DFT results

compound  space group  functional  magnetic moment [μB/atom]
TiMnCaSrO6  Pma2  r²SCAN+U  0.00
IrNiHf4  I422  r²SCAN  0.07